Sb8Te3Se2S7 (space group Pm) by PBE+D3(BJ) -> ρ 5.538 g/cm3, mean nearest-neighbor separation 2.620 Å, a-axis lattice constant 11.11 Å, unit cell dimension b 3.960 Å, c-axis length 11.86 Å, conventional unit-cell parameter β 90.64 °
monoclinic ZrO2 (space group P21/c) by PBE -> ρ 5.668 g/cm3, conventional unit-cell parameter β 99.66 °, average distance d_avg from Zr to the 7 nearest atoms 2.175 Å; vs measured: density 5.89 g/cm³ (baddeleyite, specific gravity)
ordered Sc0.5In0.125Ga0.375N (space group P2/m) by PBEsol -> ρ 5.879 g/cm3, mean nearest-neighbor separation 2.120 Å, a-axis lattice constant 5.462 Å, unit cell dimension b 3.108 Å, c-axis length 10.39 Å, conventional unit-cell parameter β 99.52 °
CoPt2CuAl8 (space group Cmmm) by PBE -> ρ 6.008 g/cm3, mean nearest-neighbor separation 2.515 Å, a-axis lattice constant 5.599 Å, unit cell dimension b 8.480 Å, c-axis length 8.481 Å, average distance d_avg from Pt to the 10 nearest atoms 2.607 Å
SnPb5Cd2Se2Te6 (space group Fmmm) by PBEsol -> ρ 7.946 g/cm3, mean nearest-neighbor separation 3.050 Å, a-axis lattice constant 8.801 Å, unit cell dimension b 12.52 Å, c-axis length 17.48 Å, average distance d_avg from Pb to the 6 nearest atoms 3.131 Å
In3Ag (space group I4/mmm) by PBE -> ρ 7.669 g/cm3, mean nearest-neighbor separation 3.248 Å, a-axis lattice constant 4.593 Å, c-axis length 9.284 Å, average distance d_avg from In to the 12 nearest atoms 3.260 Å, average distance d_avg from Ag to the 12 nearest atoms 3.260 Å
α-cristobalite SiO2 (space group P4_12_12) by PBE -> ρ 2.165 g/cm3, mean nearest-neighbor separation 1.625 Å, a-axis lattice constant 5.092 Å, average distance d_avg from Si to the 4 nearest atoms 1.625 Å; vs measured: density 2.26 g/cm³ (cristobalite, X-ray density, phase in fly ash sintered at 1200 C, X-ray diffraction), a = 4.97, c = 6.94 Å (low-cristobalite)
ordered Cs0.75K0.25TlO (space group P1) by r2SCAN -> ρ 6.584 g/cm3, mean nearest-neighbor separation 2.518 Å, a-axis lattice constant 7.336 Å, unit cell dimension b 7.488 Å, c-axis length 7.517 Å, average distance d_avg from K to the 3 nearest atoms 2.716 Å
ordered Al0.5Ga0.5P0.75As0.25 (space group Amm2) by PBEsol -> ρ 3.589 g/cm3, mean nearest-neighbor separation 2.372 Å, a-axis lattice constant 3.896 Å, unit cell dimension b 7.794 Å, c-axis length 11.01 Å, average distance d_avg from Ga to the 4 nearest atoms 2.384 Å
Al3InPAs3 (space group Pm) by PBEsol -> ρ 4.007 g/cm3, mean nearest-neighbor separation 2.436 Å, a-axis lattice constant 6.648 Å, unit cell dimension b 4.033 Å, c-axis length 6.978 Å, conventional unit-cell parameter β 90.04 °
ordered InAs0.75P0.25 (space group P-43m) by LDA -> ρ 5.559 g/cm3, mean nearest-neighbor separation 2.567 Å, a-axis lattice constant 5.977 Å, average distance d_avg from As to the 4 nearest atoms 2.603 Å, average distance d_avg from P to the 4 nearest atoms 2.546 Å
ordered Ga1.5Al0.5O3 (space group R3) by LDA -> ρ 6.011 g/cm3, mean nearest-neighbor separation 1.891 Å, a-axis lattice constant 4.904 Å, c-axis length 13.21 Å, average distance d_avg from Ga to the 6 nearest atoms 1.986 Å
ordered Zn0.75Cd0.25S (space group P-43m) by PBEsol -> ρ 4.425 g/cm3, mean nearest-neighbor separation 2.353 Å, a-axis lattice constant 5.473 Å, average distance d_avg from Cd to the 4 nearest atoms 2.487 Å, average distance d_avg from Zn to the 4 nearest atoms 2.333 Å
ordered InAl0.5Ga0.5O3 (space group R3) by PBE -> ρ 6.227 g/cm3, mean nearest-neighbor separation 1.996 Å, average distance d_avg from Al to the 6 nearest atoms 1.966 Å, average distance d_avg from Ga to the 6 nearest atoms 2.062 Å
PbGe3STe2Se (space group Pm) by rev-vdW-DF2 -> ρ 6.195 g/cm3, mean nearest-neighbor separation 2.619 Å, a-axis lattice constant 4.396 Å, unit cell dimension b 4.131 Å, c-axis length 11.68 Å, mean nearest-neighbour distance of Se 2.537 Å
Ga4Al2P3SbAs2 (space group Cm) by PBE -> ρ 4.173 g/cm3, mean nearest-neighbor separation 2.427 Å, a-axis lattice constant 14.96 Å, unit cell dimension b 4.020 Å, c-axis length 9.595 Å, conventional unit-cell parameter β 105.9 °